Calculated properties

r2SCAN+rVV10 run on TiRuO4 (I41md, No. 109) finished: magnetic moment per atom = 0.0 μB/atom
r2SCAN+rVV10 run on BiIrSe (Pmn21, No. 31) finished: magnetic moment per atom = 0.0 μB/atom
r²SCAN run on TiMn3Fe3P4 (P-6m2, No. 187) finished: magnetic moment per atom = 1.2 μB/atom
r2SCAN+rVV10 run on CuZrTe2Cl6 (P-1, No. 2) finished: magnetic moment per atom = 0.0 μB/atom
GGA-PBE run on Ta3Co5B2 (P4/mbm, No. 127) finished: magnetic moment per atom = 0.0 μB/atom
r²SCAN run on Cs2Mg(TeO3)2 (R-3m, No. 166) finished: magnetic moment per atom = 0.0 μB/atom
r2SCAN+U run on NiAuF5 (P4/mmm, No. 123) finished: magnetic moment per atom = 0.0 μB/atom
r2SCAN+rVV10 run on HgZnS2 (I-42d) finished: magnetic moment per atom = 0.0 μB/atom
r²SCAN run on Al2CrSe4 (C2/m) finished: magnetic moment per atom = 0.0 μB/atom
r2SCAN+rVV10 run on Rb2CrVCl6 (I4/mmm, No. 139) finished: magnetic moment per atom = 0.0 μB/atom
r²SCAN run on rock-salt KF finished: magnetic moment per atom = 0.0 μB/atom
r²SCAN run on Sc5Ga3 (Pbam) finished: magnetic moment per atom = 0.0 μB/atom
GGA-PBE run on Rb3ReO2N2 (Pmn21, No. 31) finished: magnetic moment per atom = 0.0 μB/atom
r2SCAN+rVV10 run on La(CN2)Cl (P21/m, No. 11) finished: magnetic moment per atom = 0.0 μB/atom
r2SCAN+rVV10 run on TlCuF3 (I4/mcm, No. 140) finished: magnetic moment per atom = 0.0 μB/atom
r²SCAN run on LiEuOs4P4 (P4/mmm, No. 123) finished: magnetic moment per atom = 0.7 μB/atom
r2SCAN+U+rVV10 run on CrVO5 (P4/n) finished: magnetic moment per atom = 0.0 μB/atom
r²SCAN run on CeCo5P3 (P4/mmm) finished: magnetic moment per atom = 0.7 μB/atom
GGA-PBE run on CsSnCl3 (P213, No. 198) finished: magnetic moment per atom = 0.0 μB/atom
GGA-PBE run on MnRhGe (Pnma, No. 62) finished: magnetic moment per atom = 1.2 μB/atom
r2SCAN+D4 run on La2S3 (Pnma) finished: magnetic moment per atom = 0.0 μB/atom
r²SCAN run on TcSi2 (I4/mmm, No. 139) finished: magnetic moment per atom = 0.0 μB/atom
r²SCAN run on Ti2TcIn (Fm-3m, No. 225) finished: magnetic moment per atom = 0.0 μB/atom
GGA-PBE run on Cr3Ir3SiP2 (Amm2, No. 38) finished: magnetic moment per atom = 0.0 μB/atom